Relaxed structures from a DFT study of the aqueous cleavage of the B-O bond of B(OH)2-OSi(OH)3 (a cluster model of borosilicate glass) by water (helped by HF); 3 further explicit waters

They can include metastable forms and fragments. Learned potentials proposed many of the starting structures.

An intermediate (1 B, 1 F, 14 H, 10 O and 1 Si atoms, singlet), relaxed in B3LYP-D4 in a continuum of water:
27
pbc="F F F"
O -1.873 -0.216 1.789
Si -1.061 -1.467 1.065
O -2.048 -2.77 0.927
O 0.159 -2.023 1.982
O -0.518 -0.91 -0.338
B -0.775 0.06 -1.356
O -2.164 0.34 -1.525
O -0.077 -0.386 -2.582
O 2.452 0.806 -0.393
F 2.229 -1.001 -2.398
O -1.204 2.363 1.174
O -0.065 1.415 -0.959
O 2.31 -0.421 2.088
H -2.27 -0.371 2.66
H -2.892 -2.657 0.466
H 0.977 -1.457 2.038
H -2.333 0.991 -2.221
H -0.213 0.208 -3.335
H 3.134 1.483 -0.522
H 2.586 0.143 -1.107
H 1.225 -0.744 -2.495
H -1.537 1.491 1.497
H -1.997 2.886 0.978
H 0.902 1.274 -0.728
H -0.507 1.853 -0.154
H 3.138 -0.901 2.24
H 2.422 0.014 1.209

A reactant or product on its own (1 F, 9 H and 4 O atoms, singlet), relaxed in B3LYP-D4 in a continuum of water:
14
pbc="F F F"
F -0.91 0.692 -0.01
O -3.486 0.89 0.374
O 2.23 -0.976 -0.156
O 0.876 0.043 1.671
O 0.534 -0.295 -1.846
H 3.063 -0.49 -0.284
H -3.69 1.836 0.35
H -2.504 0.838 0.226
H 1.732 -0.572 0.696
H 1.571 -0.732 -0.958
H 0.099 0.321 1.084
H 0.525 -0.609 2.297
H -0.122 0.103 -1.185
H 0.082 -1.048 -2.258
